DD-r2SCAN predicts that Co_{Zr} in baddeleyite (zirconium oxide) (energetically preferred configuration in each charge state) (remark: the supercell may bias an open shell's anisotropy; not checked against measurements) has a dE_f/dε_∥ ((001) biaxial strain, tension positive, charge state -1, EF = E_VBM) of 82 meV/% and a formation energy strain slope, uniaxial tension ∥ [100], q = -1, EF − E_VBM = 0 of -14 meV/%.

r2SCAN on r2SCAN+rVV10 geometries predicts that a C atom (bonded to O and 2 C, and to O of the surface) of intact adsorbed acetone on hydroxylated monoclinic HfO₂(1̄11) surface (2.3 terminal OH/nm², 2.3 bridging OH/nm²) (adsorbed at a surface density of 0.76 × 10¹⁴ per cm²) (remark: a bond of the surface opens) has an atoms-in-molecules (AIM) charge on C in the ground state of 1.04 e, a C Bader charge (core-hole state, incl. hole charge) of -0.08 e and a screening electrons gained by the adsorbate with the core hole (Bader count, which overstates charge transfer) of 0.53.